Simulation summary

| crystal | space group | system | functional | remark | result |
|---|---|---|---|---|---|
| Si–O bond cleavage in Si(OH)₂F-OSiH₃ (SiO₂ cluster model) by HF with acetic acid in aqueous solution | - | associative route in 1 M pre-associated etchant with 3 extra explicit solvent waters | PBE0-D3(BJ)/SMD//B3LYP-D4 | this method missed its lab check | activation free energy at 25 °C (largest rise from the reactants or any earlier minimum) 42.1 kJ/mol; log10 of the per-bond transition state theory rate in s⁻¹ at 25 °C with 1 M preformed etchant complex 5.4 |
| cubic AlRh | No. 221 | freestanding 3.13-nm-thick (100)-oriented thin film, 21 atomic layers thick, Al-terminated top and bottom, current in the [010] direction at 300 K, site-projected within atomic spheres | r2SCAN meta-GGA | magnetic here, unlike the bulk, perhaps spuriously | G_layer/G_total (ballistic, layer 7 from the top, Al) 0.6 %; G_layer/G_total (ballistic, layer 8 from the top, Rh) 7.5 %; G_layer/G_total (ballistic, layer 9 from the top, Al) 0.7 %; G_layer/G_total (ballistic, layer 10 from the top, Rh) 7.5 %; G_layer/G_total (ballistic, layer 11 from the top, Al) 0.6 % |